Computed values

According to TASK on r2SCAN+rVV10 geometries, Re-doped HfS2 (P3̅m1), 2.08% Re_Hf, 3.1×10²⁰ cm⁻³ (layered crystal in bulk form, neutral dopant superlattice, r2SCAN+rVV10 cell parameters of the undoped host, SOC excluded) (remark: not checked against measurements) has a Re character at the bottom of the conduction band of 16 % and an energy of the minority-spin conduction band edge relative to the majority-spin edge of -0.138 eV.
At the HSE06 on r2SCAN geometries level, monoclinic β-Ga2O3 (C2/m) with 4.17% of the Ga atoms replaced by Re (1.6×10²¹ cm⁻³) (r2SCAN cell dimensions of the dopant-free crystal, periodic neutral dopants on 6-coordinate sites with O ligands, local point group m, spin-orbit effects excluded) (remark: not checked against measurements) shows a Re character at the bottom of the conduction band of 7.1 % and an energy of the minority-spin conduction band edge relative to the majority-spin edge of 0.048 eV.
At the TASK on r2SCAN+rVV10 geometries level, 2H-MoTe2 (P63/mmc) substitutionally doped with rhenium to 2.6×10²⁰ cm⁻³ (2% of the molybdenum sites) (bulk layered crystal, periodic neutral dopants, undoped r2SCAN+rVV10 lattice, site symmetry mm2, no SOC) (remark: not checked against measurements; another form is close in energy, and other methods may prefer it) shows a Re character at the bottom of the conduction band of 2.4 % and an energy of the minority-spin conduction band edge relative to the majority-spin edge of 0.003 eV.